First-principles data

ZnTiCl6 (R-3) by DFT-r2SCAN => hole mass (harmonic mean over directions) 1.247 m_e
lithium tetraselenophosphate (Li3PSe4) (Pmn2_1) by DFT-r2SCAN => hole mass (harmonic mean over directions) 1.165 m_e
HfSeH2 (R3m) by DFT-PBEsol (remark: doubtful: the gap is so narrow that the bands may be inverted) => hole mass (harmonic mean over directions) 0.052 m_e
C5H4As2O3Se2 (P-1), at 2 GPa by HSE06+D3 (remark: doubtful) => hole mass (harmonic mean over directions) 1.799 m_e